First-principles data

## reaction SiN* → N* + Si* on Si-terminated NiSi$_{2}$(111)
harmonic transition-state theory on r2SCAN+rVV10//rev-vdW-DF2 results
remark: the same calculation in rev-vdW-DF2 missed its lab check on barriers; the surface itself rearranges
log10 of the forward rate constant in s⁻¹ (200 °C): -1.3
log10 of the forward rate constant in s⁻¹ (300 °C): 1.1
log10 of the forward rate constant in s⁻¹ (400 °C): 2.8
log10 of the backward rate constant in s⁻¹ (300 °C, per site at unit coverages): 10.2

## InAs in F$\bar{4}$3m, no. 216, antiphase boundary with (110) as its boundary plane, laterally shifted from the ideal geometry, n = 10×10²⁰ cm⁻³
LDA on r2SCAN geometries results
remark: not checked against measurements
fault energy: 346 mJ/m²

## β-Si3N4(0001) with 6.0 NH2 and 6.0 NH per nm², reaction N-H* + RuCp2 → N-Ru(C5H5)* + CpH (first ligand exchange), 1.50 nm² cell
HSE06-D3(BJ)//r2SCAN+rVV10 results
remark: r2SCAN+rVV10 missed its lab check on barriers
activation barrier (from the adsorbed state): 2.85 eV
transition-state energy (relative to the separated reactants): 2.21 eV
reverse barrier (from the adsorbed products): 0.62 eV
overall barrier (largest rise from any state to a later one, desorption included): 3.34 eV

## methylated amorphous SiO$_{2}$ with 2.8 Si-CH$_{3}$/nm² and 1.4 OH/nm² (model of SiOCH), reaction O-H* + Ru(PhEt)(Et-chd) → O-Ru(Et-chd)(PhEt·H)* (Ru(PhEt)(Et-chd) = (1-ethyl-1,4-cyclohexadiene)(ethylbenzene)ruthenium), 10 Pa gas pressure, 1.45 nm² cell
transition-state theory on ωB97M-V//r2SCAN+rVV10 results
remark: r2SCAN+rVV10 missed its lab check on sticking probabilities; a lower path may exist; one patch of a glass that a learned potential made; the product can fall back, so it assumes a further step that takes 1 s; the slab may have a lower form; with estimated vibrations
log10 of the net rate per site in s⁻¹, ignoring competing reactions (150 °C): -12.1
log10 of the net rate per site in s⁻¹, ignoring competing reactions (250 °C): -12.8
log10 of the net rate per site in s⁻¹, ignoring competing reactions (350 °C): -13.3
log10 of the net rate per site in s⁻¹, ignoring competing reactions (450 °C): -13.7

## slab model of the orthorhombic Pca21 ZrO$_{2}$ (111) surface (free-standing, 5 cation layers), 1×2 slab, polar c axis, OH⁻ and H⁺ adsorbed on the positive and negative faces respectively, 3 of each per 92 Å² cell
r2SCAN+rVV10 results
remark: not checked against measurements
mean bond length of OH bound to 2 cations (at the polarization's negative face): 2.23 Å
mean Bader charge of OH bound to 2 cations (at the polarization's negative face): -0.72 e

## cubic SrTiO3 in Pm-3m, Ni on Ti's site
r2SCAN with HSE06 band edges results
remark: a further charge may be stable; this method missed its lab check
highest stable charge: 0.00 e
lowest stable charge: -2 e

## the gas-phase dissociative ionization e⁻ + LaH2(OH) → LaH2 + OH⁺ + 2 e⁻
CCSD(T)//ωB97X-D3(BJ) results
remark: not checked against measurements
thermochemical threshold energy at 0 K: 18.40 eV

## La$_{3}$Al in Pm$\bar{3}$m, no. 221, r2SCAN-optimized geometry
PBEsol results
remark: the lattice has imaginary phonons at 295 K in one or more functionals
product ρλ of resistivity and mean free path (constant mean free path): 11.7 ×10⁻¹⁶ Ω m²

## α-Hf, r2SCAN-optimized geometry
LAK results
ballistic conductance per area (across the (0001) plane): 0.546 ×10¹⁵ S/m²
ballistic conductance per area (across the (10-10) plane): 0.503 ×10¹⁵ S/m²
ballistic conductance per area (across the (11-20) plane): 0.511 ×10¹⁵ S/m²
ballistic conductance per area (across the (10-11) plane): 0.511 ×10¹⁵ S/m²

## Rh self-diffusion along the coincidence interface of Rh(111) with N-terminated TiN(111), matched at 16:13 surface cells, rotated by 13.9°, TiN strained by -0.4% and -0.4%
PBEsol results
remark: the same calculation in r2SCAN missed its lab check; an idealized interface
migration barrier of the Rh vacancy (along [-101]): 1.76 eV
migration barrier of the Rh vacancy (along [1-21]): 1.76 eV
migration barrier of the Rh self-interstitial (along [-101]): 1.71 eV
migration barrier of the Rh self-interstitial (along [1-21]): 1.71 eV

## amorphous Al2SiO5, reaction Si-O + NH3 → Si-NH2 + H-O of one molecule with one Si-O bond, at one 1.61 Å bond picked for a low transition state, with the attacked Si bonded to 4 O, and the leaving O to 1 Si and 1 Al at an angle of 122° to the bond
PBE0-D3(BJ) on r2SCAN+rVV10 geometries results
remark: a learned potential made the glass; the attacked bond doesn't fully break
calculated gap of the cell at Γ (at the transition state): 5.96 eV
calculated gap of the cell at Γ (in the product): 6.55 eV

## freestanding (100)-oriented nonpolar Pbcn HfO$_{2}$ thin film with a thickness of 8 cation layers, indexed with a = 4.9 Å, b = 5.7 Å, c = 5.2 Å, no adsorbates
r2SCAN+rVV10 results
remark: this method missed its lab check
change from the bulk in the spacing between cation layers 1 and 2 (counted from the surface, mean of both faces): -0.6 %
change from the bulk in the spacing between cation layers 2 and 3 (counted from the surface, mean of both faces): 0.3 %
change from the bulk in the spacing between cation layers 3 and 4 (counted from the surface, mean of both faces): 0.1 %
change from the bulk in the spacing between cation layers 4 and 5 (counted from the surface, mean of both faces): 0.2 %

## a-In–Ga–Zn–O with cation ratio In:Ga:Zn = 2:1:1, Ga atom (neighbours O at 1.78, 1.84 and 1.89 Å; H at 1.71 Å; nearest metal Zn at 2.98 Å; 1.71 Å from the defect) at an O vacancy holding one H (charge -1; as H on metal; the missing O was bonded to 1 In and 2 Ga; nearest metals Ga at 1.9 Å, In at 2.0 Å, Ga at 2.7 Å, Zn at 3.1 Å and Zn at 3.3 Å)
r²SCAN results
remark: such values missed their lab check; a learned potential made the glass; it may ionize in a larger cell; metals trap two of the electrons, and in HSE06 such forms are almost never as stable as charge +1
quadrupole coupling C_Q of ⁷¹Ga: -23.3 MHz
field-gradient asymmetry η: 0.54

## fluorine-assisted abstraction CH$_{3}$CH$_{2}$OH* + F* → CH$_{3}$CH$_{2}$O* + HF* on Mo(110) precovered with 10.7 F per nm², surface cell area 1.12 nm²
harmonic transition-state theory on r2SCAN+rVV10//rev-vdW-DF2 results
remark: the same calculation in rev-vdW-DF2 missed its lab check on clean surfaces' barriers; an adsorbed state may be short-lived; the layer has a lower arrangement that the search missed
log10 of the backward rate constant in s⁻¹ (300 °C, per site at unit coverages): 6.8

## Si on Sn's site in free-standing monolayer 1T-SnS2
rev-vdW-DF2 results
remark: not checked against measurements
formation energy when neutral (from diamond-structure Si and α-Sn): -0.09 eV

## sublimation 1/2 Al2(C2H7N2)2(Me)4(s) → AlC4H13N2(g) (C2H7N2 has SMILES CN(C)[NH-]), molecular solid, space group P$\bar{1}$, 1 formula unit in the primitive cell, assumed isostructural with the gallium analog
PBE0-D4//rev-vdW-DF2 results
remark: the same calculation in rev-vdW-DF2 missed its lab check on differences between like compounds
static sublimation energy (no vibrations): 157.8 kJ/mol
sublimation enthalpy at 298 K: 150.3 kJ/mol